| formula | space group | case | theory | result |
|---|---|---|---|---|
| MnCr2Co6Ge3 | C2/m | - | N12 | density of states N(E) averaged over approximately EF ± 0.4 eV 0.661 states/eV per atom; spin polarization P close to the Fermi level 58.92 %; largest single-site spin moment (m_max) 2.960 μ_B |
| Ti3VC2N2 | Cm | neutral B in an interstitial position, 32-atom cell | r²SCAN | density of states N(E) averaged over approximately EF ± 0.4 eV 0.366 states/eV per atom |
| ZrIr3B4 | P6_3/m | - | BEEF-vdW | density of states N(E) averaged over approximately EF ± 0.4 eV 0.272 states/eV per atom |
| Mg3TiRh4 | P4/mmm | neutral Rh-site vacancy, 32-atom cell | TM | density of states N(E) averaged over approximately EF ± 0.4 eV 0.410 states/eV per atom |